Calculated properties

We ran ωB97M-V/C-PCM//B3LYP-D4 on the Si(OH)₃-NHSiH₃ + NH₄⁺/HF₂⁻ reaction in water (Si–N cleavage, silicon nitride cluster model) (3 further explicit waters, etchant at 1 mol/L, its parts already together, an alternative to the lowest path found, associative path) (remark: this method missed its lab check; ωB97M-V's Si-N barriers are far below those from measured etch rates) and found that its largest free energy barrier at 25 °C measured from the reactants or any preceding minimum is 64.1 kJ mol⁻¹.
We ran ωB97M-V/C-PCM//B3LYP-D4 on the aqueous cleavage of the Ge-O bond of Ge(OH)3-OGe(OH)3 (a cluster model of GeO2) by water (3 further explicit waters, in pure water, associative path) (remark: this method missed its lab check) and found that its largest free energy barrier at 25 °C measured from the reactants or any preceding minimum is 51.4 kJ mol⁻¹ and its base-10 logarithm of the per-bond Eyring rate (s⁻¹) in neat water at 25 °C is 3.8.
When the aqueous-phase reaction of F⁻ with Ge(SiH₃)F₂-H (SiGe cluster model) that breaks the Ge-H bond (3 further explicit waters, etchant at 1 mol/L, associative path) is calculated with PBE0-D3(BJ)/SMD//B3LYP-D4 (remark: this method missed its lab check; ωB97M-V's barriers for Ge and SiGe are far above those from measured etch rates), the largest free energy barrier at 25 °C measured from the reactants or any preceding minimum is 131.2 kJ mol⁻¹ and the log10 of the reaction rate per bond in 1/s from the Eyring equation at 25 °C with 1 M etchant is -10.2.
We ran ωB97M-V/SMD//B3LYP-D4 on the aqueous cleavage of the Si-Si bond of Si(SiH3)(PH2)(OH)-SiH3 (a cluster model of silicon with phosphorus) by HF2⁻ (3 further explicit waters, etchant at 1 mol/L, associative path) (remark: this method missed its lab check) and found that its largest free energy barrier at 25 °C measured from the reactants or any preceding minimum is 72.2 kJ mol⁻¹, its log10 of the reaction rate per bond in 1/s from the Eyring equation at 25 °C with 1 M etchant is 0.1 and its dilute-limit log k at 25 °C (k = second-order Eyring rate constant per bond in M⁻¹ s⁻¹) is 0.1.
When the aqueous cleavage of the Si-O bond of Si(OH)3-OSO2OH (a cluster model of SiO2 in sulfuric acid) by water (helped by H3PO4) (3 further explicit waters, etchant at 1 mol/L, an alternative to the lowest path found, associative path) is calculated with LC-ωPBE-D3(BJ)/SMD//B3LYP-D4 (remark: this method missed its lab check), the largest free energy barrier at 25 °C measured from the reactants or any preceding minimum is 41.6 kJ mol⁻¹.
When the Sn-O hydrolysis step in acidic wet etching of SnO₂ (modeled by the Sn(OH)₃-OSn(OH)₃ cluster) with aqueous H₃O⁺ (3 further explicit waters, etchant at 1 mol/L, hydrolysis) is calculated with ωB97M-V/SMD//B3LYP-D4 (remark: this method missed its lab check; the metal has fewer neighbors than in many solids, so may react far more easily than its film; the metal may hold too few waters; ωB97M-V's barriers on metals are below measured ones; forms with a further bridge, which can be much lower, were left out), the largest free energy barrier at 25 °C measured from the reactants or any preceding minimum is 48.7 kJ mol⁻¹ and the log10 of the reaction rate per bond in 1/s from the Eyring equation at 25 °C with 1 M etchant is 4.3.
We ran LC-ωPBE-D3(BJ)/SMD//B3LYP-D4 on aqueous-phase rupture of the Ge–O linkage in Ge(OH)₂F-OSiH₃, a cluster mimicking the oxide on SiGe, by the HF₂⁻ anion (3 further explicit waters, etchant at 1 mol/L, an alternative to the lowest path found, associative path) (remark: this method missed its lab check) and found that its largest free energy barrier at 25 °C measured from the reactants or any preceding minimum is 35.3 kJ mol⁻¹.
When H₂SO₄-facilitated water attack on cluster-modeled SiO₂ (Si(OH)F₂-OSiH₃) with Si-O bond rupture in an aqueous medium (3 further explicit waters, etchant at 1 mol/L, its parts already together, associative path) is calculated with PBE0-D3(BJ)/SMD//B3LYP-D4 (remark: this method missed its lab check), the largest free energy barrier at 25 °C measured from the reactants or any preceding minimum is 56.3 kJ mol⁻¹ and the base-10 logarithm of the per-bond Eyring rate in s⁻¹ at 25 °C and a pre-associated etchant concentration of 1 mol L⁻¹ is 2.9.
When the aqueous oxidation of the Si-Si bond of SiH2-SiH2 in the ring SiH2(SiH2)3 (a cluster model of amorphous silicon) by HO2⁻ (3 further explicit waters, etchant at 1 mol/L, a second alternative to the lowest path found, multistep oxidation) is calculated with ωB97M-V/C-PCM//B3LYP-D4 (remark: this method missed its lab check), the largest free energy barrier at 25 °C measured from the reactants or any preceding minimum is 50.5 kJ mol⁻¹.
We ran LC-ωPBE-D3(BJ)/SMD//B3LYP-D4 on the aqueous cleavage of the Si-Si bond of Si(SiH3)2(OH)-SiH3 (a cluster model of silicon) by HF2⁻ (6 further explicit waters, etchant at 1 mol/L, associative path) (remark: this method missed its lab check) and found that its largest free energy barrier at 25 °C measured from the reactants or any preceding minimum is 101.4 kJ mol⁻¹ and its log10 of the reaction rate per bond in 1/s from the Eyring equation at 25 °C with 1 M etchant is -5.0.
When the aqueous TaO(OH)₂-OTaO(OH)₂ + F⁻ reaction (Ta–O cleavage, Ta₂O₅ cluster model) (3 further explicit waters, etchant at 1 mol/L, a path on which the metal first binds the new group) is calculated with r2SCAN-D4/SMD//B3LYP-D4 (remark: this method missed its lab check; the metal has fewer neighbors than in many solids, so may react far more easily than its film; the metal may hold too few waters; ωB97M-V's barriers on metals are below measured ones; forms with a further bridge, which can be much lower, were left out), the largest free energy barrier at 25 °C measured from the reactants or any preceding minimum is 58.7 kJ mol⁻¹ and the log10 of the reaction rate per bond in 1/s from the Eyring equation at 25 °C with 1 M etchant is 2.5.
We ran PBE0-D3(BJ)/SMD//B3LYP-D4 on the Si-O bond-breaking step for hydridosilsesquioxane (cluster model SiH₂(OH)-OSiH₃) reacting with the HF/H₃O⁺ pair in water (3 further explicit waters, etchant at 1 mol/L, its parts already together, associative path) (remark: this method missed its lab check) and found that its largest free energy barrier at 25 °C measured from the reactants or any preceding minimum is 60.2 kJ mol⁻¹ and its base-10 logarithm of the per-bond Eyring rate in s⁻¹ at 25 °C and a pre-associated etchant concentration of 1 mol L⁻¹ is 2.2.
When Zr–N bond cleavage in ZrF₃-NHZr(OH)₃ (a cluster model of an oxidized zirconium nitride surface) by HF₂⁻ in aqueous solution (3 further explicit waters, etchant at 1 mol/L, a path on which the metal first binds the new group) is calculated with ωB97M-V/SMD//B3LYP-D4 (remark: this method missed its lab check; another path, with a much lower barrier, may be taken instead; the metal has fewer neighbors than in many solids, so may react far more easily than its film; the metal may hold too few waters; ωB97M-V's barriers on metals are below measured ones; forms with a further bridge, which can be much lower, were left out), the largest free energy barrier at 25 °C measured from the reactants or any preceding minimum is 84.4 kJ mol⁻¹ and the log10 of the reaction rate per bond in 1/s from the Eyring equation at 25 °C with 1 M etchant is -2.0.
When the aqueous cleavage of the Si-As bond of Si(OH)3-AsH2 (a cluster model of arsenic-doped silicon) by HF2⁻ (3 further explicit waters, etchant at 1 mol/L, associative path) is calculated with ωB97M-V/SMD//B3LYP-D4 (remark: this method missed its lab check), the largest free energy barrier at 25 °C measured from the reactants or any preceding minimum is 58.2 kJ mol⁻¹, the log10 of the reaction rate per bond in 1/s from the Eyring equation at 25 °C with 1 M etchant is 2.6 and the dilute-limit log k at 25 °C (k = second-order Eyring rate constant per bond in M⁻¹ s⁻¹) is 2.6.
We ran PBE0-D3(BJ)/SMD//B3LYP-D4 on the aqueous cleavage of the Si-O bond of Si(OSiH3)2F-OSiH3 (a cluster model of SiO2) by water (helped by H2SO4) (3 further explicit waters, etchant at 1 mol/L, its parts already together, an alternative to the lowest path found, associative path) (remark: this method missed its lab check) and found that its largest free energy barrier at 25 °C measured from the reactants or any preceding minimum is 75.8 kJ mol⁻¹.
When the Si etch reaction in which HF(aq) and H₃O⁺(aq) cleave the Si-Si bond of the model cluster Si(OH)₃-SiH₃ (3 further explicit waters, etchant at 1 mol/L, its parts already together, an alternative to the lowest path found, associative path) is calculated with r2SCAN-D4/SMD//B3LYP-D4 (remark: this method missed its lab check), the largest free energy barrier at 25 °C measured from the reactants or any preceding minimum is 102.9 kJ mol⁻¹.